Simulation summary

Cd3SbBr3 (Pm) by MACE-MPA-0 (machine-learned potential) -> shear modulus (Hill average) 3.80 GPa, Young's modulus (Hill average) 10.39 GPa, Poisson's ratio (Hill average) 0.368, longitudinal speed of sound in a polycrystal 2.078 km/s, transverse speed of sound in a polycrystal 0.951 km/s, elastic Debye temperature 93.69 K
InGa4P5 (R3m), on the lattice of InGa4As5 by hybrid DFT (HSE06) -> calculated smallest direct gap 1.286 eV